Simulation summary

crystal	system	method	remark	transition-state energy relative to the separated reactants [eV]	reaction barrier from the adsorbed state [eV]
amorphous SiO2 with 4.1 OH per nm²	reaction [CH2O3S]H* + RuO4 → [CH2O3S]ORuO2(OH)* at a full inhibitor layer of methanesulfonic acid (bound by MeSO3H + OH* → CH3SO3* + H2O; 3.4 per nm²), 1.45 nm² cell	r²SCAN+rVV10	not checked against measurements; an unconfirmed saddle; one patch of a glass that a learned potential made; the slab has a lower form	0.89	1.45